Calculated properties

Crystal & Symmetry & System & Functional & Computed E$_{gap}$ [eV] \\
\hline
ZnBeS$_2$ & - & (010)-oriented slab, approx. thickness: 7 Å, orientation: {110} (parent cubic basis) & HSE & 4.13 \\
arsenic dioxide (AsO$_2$) & #62 & atomically thin sheet, 2-layer & HSE06+D3 & 5.39 \\
SbSeCl & P21/m & - & GW (G0W0@PBE) & 1.32 \\
InPd$_2$ & #12 & (110) surface plane, 3.7 Å thick & HSE & 0.00 \\
Ca$_5$SrSe$_6$ & #12 & (010) surface plane, 18.9 Å thick & HSE & 2.63 \\
NiTi2O5 & Cmcm & (001) surface, 14.8 Å film & HSE & 3.37 \\
Mn2Ga2Si & P-3m1 & (0001) surface, 10.0 Å film & HSEsol & 0.00 \\
LiSeAsS & #8 & (010) surface plane, 7.9 Å thick & GGA-PBEsol & 0.73 \\
Al$_5$GaNi$_6$ & #65 & (010) surface plane, 12.2 Å thick & GGA-PBEsol & 0.00 \\
MgCa$_4$ & #87 & (100) surface plane, 9.6 Å thick & HSE & 0.00 \\
Ni$_5$ZrSc$_4$ & #123 & (101) surface plane, 9.2 Å thick & HSE & 0.00 \\
Ba$_2$GeBi$_2$ & #12 & (010) surface plane, 4.6 Å thick & HSE & 0.00 \\